Bi3Cs4SbN4 [Cm] was studied in PBEsol (remark: doubtful: the cell isn't fully relaxed), where its longitudinal wave velocity of the polycrystalline aggregate equals 1.883 km/s, its transverse sound velocity vt of the polycrystalline aggregate equals 1.030 km/s and its Debye temperature (elastic) equals 103.5 K. Within PET-MAD-S 1.6 (machine-learned potential), ScTiMo4 [F-43m] is found to have a longitudinal wave velocity of the polycrystalline aggregate of 5.920 km/s, a transverse sound velocity vt of the polycrystalline aggregate of 3.149 km/s and a Debye temperature (elastic) of 404.0 K.